Calculated properties

crystal & symmetry & functional & result \\
\hline
IrPdSb6 & C2/m & r²SCAN+rVV10 & 5d-projected local density of states at the Fermi level per eV per iridium atom 0.45; 4d-projected local density of states at the Fermi level per eV per palladium atom 0.44; 5s-projected local density of states at the Fermi level per eV per antimony atom 0.093; 5p-projected local density of states at the Fermi level per eV per antimony atom 0.28 \\
YNi$_3$As$_2$ & P-3m1 & r²SCAN & 4d-projected local density of states at the Fermi level per eV per yttrium atom 0.59; 3d-projected local density of states at the Fermi level per eV per nickel atom 0.62; 4s-projected local density of states at the Fermi level per eV per arsenic atom 0.030; 4p-projected local density of states at the Fermi level per eV per arsenic atom 0.27 \\
Ti$_6$MnIr$_5$ & Cmmm & r²SCAN & 3d-projected local density of states at the Fermi level per eV per titanium atom 0.93; 3d-projected local density of states at the Fermi level per eV per manganese atom 0.54; 5d-projected local density of states at the Fermi level per eV per iridium atom 0.33 \\
NiInSn$_3$ & C2/m & r²SCAN & 3d-projected local density of states at the Fermi level per eV per nickel atom 0.28; 5s-projected local density of states at the Fermi level per eV per indium atom 0.077; 5p-projected local density of states at the Fermi level per eV per indium atom 0.17; 5s-projected local density of states at the Fermi level per eV per tin atom 0.081; 5p-projected local density of states at the Fermi level per eV per tin atom 0.25 \\
Nb2Pd8In & C2/m & r²SCAN & 4d-projected local density of states at the Fermi level per eV per niobium atom 1.16; 4d-projected local density of states at the Fermi level per eV per palladium atom 0.30; 5s-projected local density of states at the Fermi level per eV per indium atom 0.085; 5p-projected local density of states at the Fermi level per eV per indium atom 0.34 \\
CaCo$_4$Sn$_{12}$ & Im-3 & r²SCAN & 3d-projected local density of states at the Fermi level per eV per calcium atom 0.22; 3d-projected local density of states at the Fermi level per eV per cobalt atom 0.94; 5s-projected local density of states at the Fermi level per eV per tin atom 0.049; 5p-projected local density of states at the Fermi level per eV per tin atom 0.35 \\
ScPd$_2$Bi & Fm-3m & r²SCAN & 3d-projected local density of states at the Fermi level per eV per scandium atom 0.60; 4d-projected local density of states at the Fermi level per eV per palladium atom 0.13; 6s-projected local density of states at the Fermi level per eV per bismuth atom 0.033; 6p-projected local density of states at the Fermi level per eV per bismuth atom 0.15 \\
Sr$_2$IrGe & Amm2 & r²SCAN & 4d-projected local density of states at the Fermi level per eV per strontium atom 0.30; 5d-projected local density of states at the Fermi level per eV per iridium atom 0.52; 4s-projected local density of states at the Fermi level per eV per germanium atom 0.013; 4p-projected local density of states at the Fermi level per eV per germanium atom 0.51 \\
FeRh$_3$Ga$_2$ & P-3m1 & r²SCAN & 3d-projected local density of states at the Fermi level per eV per iron atom 1.07; 4d-projected local density of states at the Fermi level per eV per rhodium atom 0.61; 4s-projected local density of states at the Fermi level per eV per gallium atom 0.015; 4p-projected local density of states at the Fermi level per eV per gallium atom 0.11 \\
SiBiP & Cc & r²SCAN+rVV10 & 3p-projected local density of states at the Fermi level per eV per silicon atom 0.011; 6s-projected local density of states at the Fermi level per eV per bismuth atom 0.023; 6p-projected local density of states at the Fermi level per eV per bismuth atom 0.34; 3p-projected local density of states at the Fermi level per eV per phosphorus atom 0.025 \\
Cu$_2$FeV$_3$(PO$_4$)$_6$ & P1 & r²SCAN+U & 3d-projected local density of states at the Fermi level per eV per copper atom 3.14; 3d-projected local density of states at the Fermi level per eV per iron atom 0.034; 3d-projected local density of states at the Fermi level per eV per vanadium atom 0.38; 3p-projected local density of states at the Fermi level per eV per phosphorus atom 0.014; 2p-projected local density of states at the Fermi level per eV per oxygen atom 0.056 \\
Ce2Fe12P7 & P-6 & r²SCAN & 5d-projected local density of states at the Fermi level per eV per cerium atom 0.14; 4f-projected local density of states at the Fermi level per eV per cerium atom 0.38; 3d-projected local density of states at the Fermi level per eV per iron atom 0.30; 3p-projected local density of states at the Fermi level per eV per phosphorus atom 0.033 \\
VSi & P213 & r²SCAN & 3d-projected local density of states at the Fermi level per eV per vanadium atom 0.72; 3p-projected local density of states at the Fermi level per eV per silicon atom 0.091 \\
Y$_2$Au$_4$Ga$_3$Ge & P-4m2 & r²SCAN & 4d-projected local density of states at the Fermi level per eV per yttrium atom 0.72; 5d-projected local density of states at the Fermi level per eV per gold atom 0.11; 4s-projected local density of states at the Fermi level per eV per gallium atom 0.061; 4p-projected local density of states at the Fermi level per eV per gallium atom 0.40; 4s-projected local density of states at the Fermi level per eV per germanium atom 0.075; 4p-projected local density of states at the Fermi level per eV per germanium atom 0.28 \\
ordered Zr$_{0.5}$Ti$_{0.5}$Pt$_3$ & P4/mmm & r²SCAN & 4d-projected local density of states at the Fermi level per eV per zirconium atom 0.14; 3d-projected local density of states at the Fermi level per eV per titanium atom 0.72; 5d-projected local density of states at the Fermi level per eV per platinum atom 0.046 \\
Y$_2$ScSn$_2$ & P4/mbm & r²SCAN & 4d-projected local density of states at the Fermi level per eV per yttrium atom 0.77; 3d-projected local density of states at the Fermi level per eV per scandium atom 1.35; 5s-projected local density of states at the Fermi level per eV per tin atom 0.019; 5p-projected local density of states at the Fermi level per eV per tin atom 0.30 \\